a-Ta$_{2}$O$_{5}$ slab with 4.7 surface OH per nm², reaction [C6H6N]* + HfCl4 → Cl* + [C6H6N]HfCl3 at a full inhibitor layer of aniline (bound by aniline + OH* → C6H6N* + H2O; 3.9 per nm²), less one molecule per cell,, surface cell area 1.27 nm², p = 10 Pa / transition-state theory on ωB97M-V//r2SCAN+rVV10 (remark: not checked against measurements; in the adsorbed product the ligand only bridges to the surface; no saddle was found; one patch of a glass that a learned potential made; the product can fall back, so it assumes a further step that takes 1 s; the products lie above the transition state; the slab has a lower form; with estimated vibrations) / log10 of the site-normalised net rate (s⁻¹) at 150 °C, parallel reactions not considered: -2.7 / log10 of the site-normalised net rate (s⁻¹) at 250 °C, parallel reactions not considered: -2.3 / log10 of the site-normalised net rate (s⁻¹) at 350 °C, parallel reactions not considered: -1.1
MoOF$_{3}$(ads) → MoOF$_{2}$(ads) + F(ads) on Mo(110) at an O precoverage of 10.7 nm⁻², slab cell with a surface area of 1.12 nm² / r2SCAN+rVV10//rev-vdW-DF2 (remark: this method puts whole depositions too far uphill; the layer rearranges into a higher form than its reference, and a lower one may exist; an adsorbed state may be short-lived; the layer has a lower arrangement that the search missed) / ΔE$_{r}$ (each adsorbed species calculated separately): -0.24 eV
Al$_{3}$Pt$_{2}$ in P-3m1, no. 164, off-center C_Pt / RPBE (remark: not checked against measurements) / formation energy above that of the most favorable C site, at the Pt-rich extreme where the formation energy of a native defect falls to zero: 0.83 eV / formation energy above that of the most favorable C site, at the Al-rich extreme where the formation energy of a native defect falls to zero: 0.00 eV / formation energy above that of the most favorable C site, for chemical potentials at the middle of their allowed range: 0.00 eV
freestanding (001)-oriented HfO$_{2}$ thin film 6 cation layers thick, cut from the ferroelectric orthorhombic Pca2_1 phase, polar axis c, with 1 × (3 O replaced by 2 N) on each face per 26 Å² cell, faces named by its polarization as cut / LDA on r2SCAN+rVV10 geometries (remark: not checked against measurements; the film left that phase as it relaxed, and what it became depends on the search) / slab excess energy over the bulk crystal and isolated NH$_{3}$ and H$_{2}$O at 0 K, divided by the combined area of both faces: 5.159 J/m^2 / relative energy ΔE with the bulk m-phase (P21/c) and isolated NH$_{3}$ and H$_{2}$O at 0 K as reference states: 1454.8 meV per cation / vacuum level difference between the polar faces (positive minus negative): 1.30 eV